Simulation summary

When trigonal ordered ZrS0.5Te1.5 (P-3m1) is calculated with rev-vdW-DF2, the formation energy per atom is -1.08 eV atom⁻¹. We ran WC on trigonal Li2CdSTe (P3m1) ((0001)-plane biaxial strain: +1.5%) and found that its hole effective mass (harmonic mean over directions) is 0.371 m_0, its strain energy per atom is 2.054 meV per atom and its direction-averaged in-plane stress σip (positive for tension) is 1.061 GPa.